Calculated properties

[r2SCAN+rVV10] fluorinated MgO(111) surface (13.1 bridging F/nm²) after substitution of 4.4 O/nm² with 2 F per O, 0.92 nm² cell (remark: a rebuilt layer, which a real surface needn't reach): q_Mg from Bader analysis before modification, averaged over surface Mg that will bond to 1 added F = 1.75 e, avg. Bader partial charge, surface Mg carrying 1 added F, after modification = 1.76 e, average length of intact back bonds to F and O before modification, for surface Mg that bonds to 1 added F = 2.058 angstrom, modified-surface average length of uncleaved back bonds to fluorine and oxygen, for surface magnesium bound to 1 of the introduced fluorine atoms = 2.062 angstrom
[RPBE on r2SCAN geometries] cubic HfN (Fm-3m), cobalt at the nitrogen position (Co_N) (remark: not checked against measurements): defect formation energy of dissolved Co, chemical potentials set by bulk Co and N2 = 4.39 eV
[PBE0-D3(BJ)/SMD//B3LYP-D4] the aqueous cleavage of the Y-O bond of Y(OH)2(H2O)-OY(OH)2(H2O) (a cluster model of Y2O3) by HF with H3O⁺, 3 further explicit waters, etchant at 1 mol/L, its parts already together, an alternative to the lowest path found, a path on which the metal first binds the new group (remark: this method missed its lab check; the metal has fewer neighbors than in many solids, so may react far more easily than its film; the metal may hold too few waters; ωB97M-V's barriers on metals are below measured ones; forms with a further bridge, which can be much lower, were left out): Δ‡G at 25 °C (greatest increase from the reactants or any preceding local minimum) = 31.5 kJ mol⁻¹
[transition-state theory on CCSD(T)//PBE0-D3(BJ)] gas-phase reaction Ba(NEt2)2 → BaH(NEt2) + EtN=CHMe (remark: not checked against measurements; the saddle lies below the separated products): log10 of the high-pressure-limit rate constant in s⁻¹ at 200 °C = 2.6, log10 of the high-pressure-limit rate constant in s⁻¹ at 300 °C = 4.8, log10 of the high-pressure-limit rate constant in s⁻¹ at 400 °C = 6.1